Simulation summary

compound; case; functional; remark; transition-state energy relative to the gas-phase reactant [eV]
*N₂H₄ → *NH₂NH + *H on CO*-precovered Rh(111), 9.9 CO* nm⁻²; lateral cell area: 1.01 nm²; optB88-vdW//rev-vdW-DF2; "the same calculation in rev-vdW-DF2 missed its lab check on clean surfaces' barriers; any barrier to entering the layer is left out"; -0.43
the reaction Ru(hfac)2(CO)2* → Ru(CF3C(O)CC(CF3)O)(hfac)(CO)2* + H* on Ru(0001) precovered with 0.6 hfac per nm²; 1.59 nm² cell, hfac: hexafluoroacetylacetonate; optB88-vdW//rev-vdW-DF2; "the same calculation in rev-vdW-DF2 missed its lab check on clean surfaces' barriers; any barrier to entering the layer is left out"; -2.60